DFT results

When Ru2CoAl3 (Fmmm) is calculated with DFT (r2SCAN) (remark: doubtful), the N(E) within ~0.4 eV of EF is 0.583 states/eV per atom.
When P substituting for Te (site 1 of 4) in Sn5Te7 (P-3m1) (1 in 21) is calculated with DFT (LDA), the substitution energy E_sub is 0.88 eV.
We ran DFT-PBEsol on W2RuNi (I4/mmm) and found that its Debye temperature from elastic wave velocities is 410.5 K.
When AlB2-type CrB2 (P6/mmm) is calculated with DFT-PBEsol, the magnetic moment is 0.22 μB/atom.
When CdYCu (P-62m) is calculated with DFT (r2SCAN), the ρ_calc is 7.089 g/cm3, the avg. NN distance rNN is 2.816 Å, the lattice parameter a is 7.420 Å, the lattice parameter c is 3.904 Å and the mean bond length at the Cd site for 12-fold coordination is 3.087 Å.
We ran hybrid DFT (HSE06) on Ta-site Ru (RuTa) in 1T-TaS2 (1/9 substitution) (remark: doubtful: it includes the strain energy of another functional's geometry) and found that its substitution energy E_sub is 1.03 eV.
We ran hybrid DFT (HSE06) on neutral antisite Mg on the Si sublattice (MgSi) in BaMg4GeSi2 (P4/mmm) (supercell size: 32 atoms) and found that its N(E) within ~0.4 eV of EF is 0.156 states/eV per atom.
We ran DFT (r2SCAN) on the (100) surface of Cs2TeCl4Br2 (I4/mmm) (7.5 Å film) and found that its ionisation energy is 6.59 eV.